First-principles data

formula	system	theory	remark	result
Si(110) with a monolayer of F (one on each outermost Si atom)	etch step (*Si)(*SiF)2SiF + HF(g) → (*Si)(*SiF)SiF2 + *SiHF (HF breaking the Si-Si chain bond), 1.25 nm² surface cell	transition-state theory on HSE06-D3(BJ)//r²SCAN+rVV10 with a ωB97M-V cluster correction	r2SCAN+rVV10 missed its lab check on barriers	log₁₀[r(1 Torr, 25 °C)/s⁻¹] for reaction from the gas phase (r per free site) -28.8; log₁₀[r(1 Torr, 250 °C)/s⁻¹] for reaction from the gas phase (r per free site) -15.2; log₁₀[r(1 Torr, 600 °C)/s⁻¹] for reaction from the gas phase (r per free site) -7.8; decadic logarithm of the barrier-crossing rate constant in s⁻¹ from the adsorbed state at 25 °C -23.1; decadic logarithm of the barrier-crossing rate constant in s⁻¹ from the adsorbed state at 250 °C -8.3
α-cristobalite SiO₂(101) terminated by 4.9 non-geminal single silanol groups per nm²	reaction O-SiMe3* + SiCl4 → O-SiCl3* + SiMe3Cl (inhibitor's displacement; following O-H* + SiMe3(NMe2) → O-SiMe3* + HNMe2; the grafted Si is bonded to one O of the surface), 1.63 nm² surface cell	transition-state theory on rev-vdW-DF2//r²SCAN+rVV10	not checked against measurements	log10 of the gas-surface reaction rate in s⁻¹ per free site at a reactant gas pressure of 1 Torr and 100 °C -34.1; log10 of the gas-surface reaction rate in s⁻¹ per free site at a reactant gas pressure of 1 Torr and 200 °C -27.0; log10 of the gas-surface reaction rate in s⁻¹ per free site at a reactant gas pressure of 1 Torr and 300 °C -22.4; log10 of the gas-surface reaction rate in s⁻¹ per free site at a reactant gas pressure of 1 Torr and 400 °C -19.1; log k (base 10, s⁻¹) referenced to the adsorbed state, T = 100 °C -27.4; log k (base 10, s⁻¹) referenced to the adsorbed state, T = 200 °C -19.5